DFT results

DFT (r2SCAN) gives Ni2B (I4/mcm) (no spin) a density ρ of 8.32 g/cm³, an energy of cohesion of 5.45 eV atom⁻¹ and a density of states at the Fermi level of 0.57 per eV per atom. As measured, Ni2B (I4/mcm) has a density of 7.9 g/cm³ (298 K).

DFT-PBE predicts that high-temperature monoclinic BiPO4 has a net magnetic moment μ of 0.00 μB per atom.